Computed values

At the MACE-MPA-0+D3(BJ) (machine-learned potential) level, monoclinic Hf4ZrS5Se5 in Cm shows an incompressibility of 36 GPa. At the HLE17 level, monoclinic ZnCd4SeSTe3 in Cm shows a calculated energy band gap of 1.05 eV. At the HISS level, the (010) surface of NbVO5 in P21/m (7.4 Å film) shows a conduction band minimum below the vacuum level of 4.50 eV. At the HSE level, Hf at the Sc position in cubic LaScNi4 in F-43m (1 in 4) shows a density of states N(E) averaged over approximately EF ± 0.4 eV of 0.409 states/eV per atom.